DFT results

With DD-PBE0 on HSE06 geometries, we obtain for interstitial Fe in wurtzite GaN [P63mc] (charge +2, spin 2, about Cs symmetry, nucleus: Ga with 4 N at 1.93 to 1.99 Å, 3.91 Å from the atom with the most spin) (remark: the isotropic part lacks core polarization) a ⁶⁹Ga isotropic hyperfine coupling of 19.8 MHz and a b(⁶⁹Ga) (axial hf term, A∥ = a + 2b) of 1.82 MHz. With r2SCAN on HSE06 geometries, we obtain for a defect pair of a Zn-on-Ga antisite and a Zn-on-Ga antisite (Zn(Ga)–Zn(Ga)) in InGaZnO4 [No. 10] (Ga and Zn ordered in rows, charge -1, spin 1/2, about Cs symmetry, nucleus: Ga with 5 O at 1.88 to 2.03 Å, 4.0 Å from the atom with the most spin, mean of 2 alike) (remark: the isotropic part lacks core polarization; in a test radical the isotropic part was over 25% off the all-electron value) a ⁶⁹Ga isotropic hyperfine coupling of -8.62 MHz and a b(⁶⁹Ga) (axial hf term, A∥ = a + 2b) of 0.55 MHz. With HSE06, we obtain for F on O's site next to a vacancy of Ga in β-Ga2O3 [C2/m] (charge 0, spin 1, on the Ga site with 4 O at a mean 1.84 Å and the O site with 3 Ga at a mean 1.91 Å, about C1 symmetry, nucleus: Ga with 6 O at 1.89 to 2.03 Å, part of the defect, 3.69 Å from the atom with the most spin) (remark: the isotropic part lacks core polarization) a ⁶⁹Ga isotropic hyperfine coupling of -44.4 MHz and a b(⁶⁹Ga) (axial hf term, A∥ = a + 2b) of -1.18 MHz. Calculations on O on As's site next to a vacancy of Ga in zinc-blende GaAs [F-43m] (charge -1, spin 1/2, about Cs symmetry, nucleus: Ga with 4 As at 2.46 to 2.50 Å, 2.47 Å from the atom with the most spin, mean of 2 alike) with DD-PBE0 on HSE06 geometries (remark: the isotropic part lacks core polarization) yield a ⁶⁹Ga isotropic hyperfine coupling of 36.6 MHz and a b(⁶⁹Ga) (axial hf term, A∥ = a + 2b) of 10.2 MHz.